Simulation summary

## silanol-terminated SiO2 (α-cristobalite, (101) face) with 4.9 single ≡Si–OH sites per nm², C atom (in C8H8O2Ru; bonded to O and Ru; one of 2 alike) of the adsorbed product of the step Ru(chd)(CO)3 → Ru(chd)(CO)2* + CO (chd = 1,3-cyclohexadiene), adsorbate coverage of 0.61 per nm²
r2SCAN+rVV10 results
remark: the product may have lower forms
bonded C–O distance: 1.16 Å
bonded C–Ru distance: 1.87 Å
height relative to the topmost heavy atom of the surface before adsorption: 1.0 Å